Calculated properties

| Crystal | Space group | System | Method | Remark | Result |
|---|---|---|---|---|---|
| rhombohedral bismuth telluride | R$\bar{3}$m, no. 166 | interstitial W atom, chemical potentials referenced to the elemental phases | r2SCAN+rVV10 with HSE06 band edges | a lower state may be missing; not checked against measurements | midgap formation energy 2.68 eV; q minimizing the formation energy E$_{f}$(q) at E$_{F}$ = E$_{g}$/2 above the VBM 3 e |
| cristobalite-like germanium diselenide | I$\bar{4}$2d, no. 122 | interstitial Ta atom, growth conditions chosen to minimise the dopant's formation energy, Ta chemical potential -1.97 eV referenced to the element | r2SCAN+rVV10 with HSE06 band edges | a lower state may be missing; not checked against measurements | midgap formation energy 3.42 eV |
| GaAl7N8 | Cm | Sc on Al's site, an ordered alloy, on the 2a site with 4 N neighbours at a mean 1.90 Å, with the pure elements as reservoirs | hybrid DFT (HSE06) | a hybrid suits this metal reservoir poorly; not checked against measurements | midgap formation energy 0.02 eV; q minimizing the formation energy E$_{f}$(q) at E$_{F}$ = E$_{g}$/2 above the VBM 0.00 e; formation energy E$_{f}$ of the defect with charge 0 for a Fermi level at the top of the valence band 0.02 eV |
| zinc-blende cadmium telluride | - | Zn substituting for Cd, chemical potentials referenced to the elemental phases | r2SCAN+rVV10 with HSE06 band edges | not checked against measurements | midgap formation energy 0.04 eV; q minimizing the formation energy E$_{f}$(q) at E$_{F}$ = E$_{g}$/2 above the VBM 0.00 e |
| rhombohedral barium titanate | - | Ag substituting for Ti, chemical potentials referenced to the elemental phases | hybrid DFT (HSE06) | a hybrid suits this metal reservoir poorly; not checked against measurements | midgap formation energy 10.22 eV; q minimizing the formation energy E$_{f}$(q) at E$_{F}$ = E$_{g}$/2 above the VBM -3 e; formation energy E$_{f}$ of the defect with charge +1 for a Fermi level at the top of the valence band 11.70 eV; formation energy E$_{f}$ of the defect with charge -1 for a Fermi level at the top of the valence band 13.24 eV; formation energy E$_{f}$ of the defect with charge -2 for a Fermi level at the top of the valence band 14.49 eV; formation energy E$_{f}$ of the defect with charge -3 for a Fermi level at the top of the valence band 16.46 eV |
| zircon-type hafnium silicate | - | Pt substituting for Si, chemical potentials referenced to the elemental phases | rev-vdW-DF2 with HSE06 band edges | not checked against measurements | midgap formation energy 10.59 eV; q minimizing the formation energy E$_{f}$(q) at E$_{F}$ = E$_{g}$/2 above the VBM -1 e |
| cubic Mg$_{3}$CdTe$_{4}$ | P$\bar{4}$3m, no. 215 | Ti substituting for Cd, chemically ordered alloy, elemental reservoirs (Δμ$_{i}$ = 0 for all species) | rev-vdW-DF2 with HSE06 band edges | not checked against measurements | midgap formation energy 0.66 eV; q minimizing the formation energy E$_{f}$(q) at E$_{F}$ = E$_{g}$/2 above the VBM 1 e |
| cubic La2O3 | Ia-3 | B on O's site, with the pure elements as reservoirs | rev-vdW-DF2 with HSE06 band edges | not checked against measurements | midgap formation energy 4.45 eV; q minimizing the formation energy E$_{f}$(q) at E$_{F}$ = E$_{g}$/2 above the VBM 4 e |
| zinc-blende cadmium sulfide | - | Te substituting for S, chemical potentials referenced to the elemental phases | rev-vdW-DF2 with HSE06 band edges | not checked against measurements | midgap formation energy 0.82 eV; q minimizing the formation energy E$_{f}$(q) at E$_{F}$ = E$_{g}$/2 above the VBM 0.00 e |
| ordered inverse spinel zinc orthostannate | P4$_{1}$22, no. 91 | interstitial Ag atom, chemical potentials referenced to the elemental phases | r2SCAN with HSE06 band edges | a lower state may be missing; not checked against measurements | midgap formation energy 2.46 eV; q minimizing the formation energy E$_{f}$(q) at E$_{F}$ = E$_{g}$/2 above the VBM 1 e |
| rhombohedral Bi2Se3 | R-3m | Au on Bi's site, with the pure elements as reservoirs | r2SCAN+rVV10 with HSE06 band edges | not checked against measurements | midgap formation energy 1.82 eV; q minimizing the formation energy E$_{f}$(q) at E$_{F}$ = E$_{g}$/2 above the VBM -2 e |
| cubic Ga$_{3}$AlP$_{4}$ | P$\bar{4}$3m, no. 215 | As substituting for Ga, chemically ordered alloy, elemental reservoirs (Δμ$_{i}$ = 0 for all species) | r2SCAN with HSE06 band edges | not checked against measurements | midgap formation energy 2.82 eV; q minimizing the formation energy E$_{f}$(q) at E$_{F}$ = E$_{g}$/2 above the VBM 1 e |
| cubic Al$_{4}$Sb$_{3}$As | P$\bar{4}$3m, no. 215 | La substituting for Al, chemically ordered alloy, elemental reservoirs (Δμ$_{i}$ = 0 for all species) | r2SCAN+rVV10 with HSE06 band edges | not converged with the cell's size; not checked against measurements | midgap formation energy -0.11 eV; q minimizing the formation energy E$_{f}$(q) at E$_{F}$ = E$_{g}$/2 above the VBM 0.00 e |
| orthorhombic antimony selenide | - | interstitial N atom, chemical potentials referenced to the elemental phases | r2SCAN+rVV10 with HSE06 band edges | a lower state may be missing; not checked against measurements | midgap formation energy 1.93 eV; q minimizing the formation energy E$_{f}$(q) at E$_{F}$ = E$_{g}$/2 above the VBM -1 e |
| CdI2-type hafnium disulfide | - | C substituting for Hf, chemical potentials referenced to the elemental phases | hybrid DFT (HSE06) | a hybrid suits this metal reservoir poorly; not checked against measurements | midgap formation energy 8.68 eV; q minimizing the formation energy E$_{f}$(q) at E$_{F}$ = E$_{g}$/2 above the VBM 0.00 e; formation energy E$_{f}$ of the defect with charge +2 for a Fermi level at the top of the valence band 7.86 eV; formation energy E$_{f}$ of the defect with charge 0 for a Fermi level at the top of the valence band 8.68 eV; formation energy E$_{f}$ of the defect with charge -2 for a Fermi level at the top of the valence band 11.78 eV |
| tetragonal InAlP$_{2}$ | P$\bar{4}$m2, no. 115 | Nb substituting for In, chemical potentials referenced to the elemental phases | r2SCAN with HSE06 band edges | not checked against measurements | midgap formation energy 1.15 eV; q minimizing the formation energy E$_{f}$(q) at E$_{F}$ = E$_{g}$/2 above the VBM 0.00 e |
| cubic Zn$_{4}$SeS$_{3}$ | P$\bar{4}$3m, no. 215 | C substituting for Zn, chemically ordered alloy, elemental reservoirs (Δμ$_{i}$ = 0 for all species) | rev-vdW-DF2 with HSE06 band edges | not checked against measurements | midgap formation energy 6.04 eV; q minimizing the formation energy E$_{f}$(q) at E$_{F}$ = E$_{g}$/2 above the VBM 0.00 e |
| luzonite Ga3AlAs4 | P-43m | Y on Al's site, an ordered alloy, with the pure elements as reservoirs | hybrid DFT (HSE06) | a hybrid suits this metal reservoir poorly; not checked against measurements | midgap formation energy 0.04 eV; q minimizing the formation energy E$_{f}$(q) at E$_{F}$ = E$_{g}$/2 above the VBM 0.00 e; formation energy E$_{f}$ of the defect with charge 0 for a Fermi level at the top of the valence band 0.04 eV |
| orthorhombic silicon carbodiimide nitride | Aea2, no. 41 | Ba substituting for Si, chemical potentials referenced to the elemental phases | r2SCAN with HSE06 band edges | not converged with the cell's size; not checked against measurements | midgap formation energy 2.35 eV; q minimizing the formation energy E$_{f}$(q) at E$_{F}$ = E$_{g}$/2 above the VBM -2 e |
| rhombohedral molybdenum disulfide | - | interstitial Mn atom, chemical potentials referenced to the elemental phases | r2SCAN+rVV10 with HSE06 band edges | a lower state may be missing; not checked against measurements | midgap formation energy 0.59 eV; q minimizing the formation energy E$_{f}$(q) at E$_{F}$ = E$_{g}$/2 above the VBM 2 e |
| cubic InAl$_{3}$As$_{4}$ | P$\bar{4}$3m, no. 215 | Se substituting for As, chemically ordered alloy, elemental reservoirs (Δμ$_{i}$ = 0 for all species) | rev-vdW-DF2 with HSE06 band edges | not checked against measurements | midgap formation energy -0.23 eV; q minimizing the formation energy E$_{f}$(q) at E$_{F}$ = E$_{g}$/2 above the VBM 1 e |
| zircon (ZrSiO$_{4}$) | - | C substituting for Si, chemical potentials referenced to the elemental phases | rev-vdW-DF2 with HSE06 band edges | not checked against measurements | midgap formation energy 5.72 eV; q minimizing the formation energy E$_{f}$(q) at E$_{F}$ = E$_{g}$/2 above the VBM 0.00 e |
| zinc-blende ZnS | F$\bar{4}$3m, no. 216 | Ru substituting for Zn, chemical potentials referenced to the elemental phases | rev-vdW-DF2 with HSE06 band edges | not checked against measurements | midgap formation energy 3.64 eV; q minimizing the formation energy E$_{f}$(q) at E$_{F}$ = E$_{g}$/2 above the VBM 0.00 e |
| HfZrO4 | P-1 | Li on Zr's site, an ordered alloy, with the pure elements as reservoirs | rev-vdW-DF2 with HSE06 band edges | an unsure finite-size correction; not checked against measurements | midgap formation energy 6.75 eV; q minimizing the formation energy E$_{f}$(q) at E$_{F}$ = E$_{g}$/2 above the VBM -3 e |
| monoclinic Al$_{7}$BN$_{8}$ | Cm, no. 8 | interstitial Mo atom, chemically ordered alloy, elemental reservoirs (Δμ$_{i}$ = 0 for all species) | r2SCAN with HSE06 band edges | a lower state may be missing; not checked against measurements | midgap formation energy 4.40 eV; q minimizing the formation energy E$_{f}$(q) at E$_{F}$ = E$_{g}$/2 above the VBM 0.00 e |
| MgZn7Se8 | F-43m | Zr on Zn's site, an ordered alloy, on the 4b site with 4 Se neighbours at a mean 2.47 Å, with the pure elements as reservoirs | rev-vdW-DF2 with HSE06 band edges | not checked against measurements | midgap formation energy 0.10 eV; q minimizing the formation energy E$_{f}$(q) at E$_{F}$ = E$_{g}$/2 above the VBM 2 e |
| rhombohedral germanium telluride | - | interstitial Al atom, chemical potentials referenced to the elemental phases | hybrid DFT (HSE06) | a lower state may be missing; the guest may have taken a host atom's site; not checked against measurements | midgap formation energy 1.25 eV; q minimizing the formation energy E$_{f}$(q) at E$_{F}$ = E$_{g}$/2 above the VBM -1 e; formation energy E$_{f}$ of the defect with charge -1 for a Fermi level at the top of the valence band 1.61 eV |
| Ga7AlAs8 | F-43m | Au on Al's site, an ordered alloy, with the pure elements as reservoirs | r2SCAN with HSE06 band edges | not checked against measurements | midgap formation energy 2.48 eV; q minimizing the formation energy E$_{f}$(q) at E$_{F}$ = E$_{g}$/2 above the VBM -1 e |
| rock-salt lead selenide | - | interstitial Au atom, chemical potentials referenced to the elemental phases | r2SCAN+rVV10 with HSE06 band edges | a lower state may be missing; not checked against measurements | midgap formation energy 1.35 eV; q minimizing the formation energy E$_{f}$(q) at E$_{F}$ = E$_{g}$/2 above the VBM 1 e |
| cubic MgZn$_{3}$Se$_{4}$ | P$\bar{4}$3m, no. 215 | Sr substituting for Mg, chemically ordered alloy, elemental reservoirs (Δμ$_{i}$ = 0 for all species) | r2SCAN with HSE06 band edges | not converged with the cell's size; not checked against measurements | midgap formation energy -0.12 eV; q minimizing the formation energy E$_{f}$(q) at E$_{F}$ = E$_{g}$/2 above the VBM 0.00 e |
| tetragonal germanium dioxide | - | Pd substituting for Ge, chemical potentials referenced to the elemental phases | rev-vdW-DF2 with HSE06 band edges | not checked against measurements | midgap formation energy 4.19 eV; q minimizing the formation energy E$_{f}$(q) at E$_{F}$ = E$_{g}$/2 above the VBM 0.00 e |
| monoclinic ScAl$_{7}$N$_{8}$ | Cm, no. 8 | Pt substituting for Sc, chemically ordered alloy, elemental reservoirs (Δμ$_{i}$ = 0 for all species) | r2SCAN with HSE06 band edges | not checked against measurements | midgap formation energy 7.61 eV; q minimizing the formation energy E$_{f}$(q) at E$_{F}$ = E$_{g}$/2 above the VBM 0.00 e |